Computed values

r2SCAN gives monoclinic PdBaB₂O₅ (space group C2) a net magnetization of 0.00 μB per atom. HSE06+D3 gives orthorhombic AlInSe₃ (space group Cmc2₁) a net magnetization of 0.00 μB per atom. r2SCAN gives trigonal CuThLiAs₂ (space group P3m1) a net magnetization of 0.00 μB per atom. r2SCAN gives B1 RbF a net magnetization of 0.00 μB per atom. r2SCAN gives triclinic Rh₄Ru₂Zr₃B₆ (space group P1) (remark: the magnetic order is undecided) a net magnetization of 0.02 μB per atom. r2SCAN predicts that tetragonal Pt₃YP (space group P4mm) has a net magnetization of 0.00 μB per atom. r2SCAN+rVV10 predicts that cubic PbRuK₂H₆ (space group Fm-3m) has a net magnetization of 0.00 μB per atom. r2SCAN gives LaInMo2O8 (space group P4/nnc) a net magnetization of 0.00 μB per atom.